First-principles data

ZrVAl2 (space group P4/mmm) by MACE-MPA-0 (machine-learned potential) => elastic constant C$_{44}$ 102.6 GPa, Poisson's ratio (Hill) 0.299, aggregate compressional wave velocity V$_P$ 6.078 km s⁻¹, transverse elastic wave velocity in the polycrystal 3.252 km s⁻¹, θ$_D$ from elastic constants 423.1 K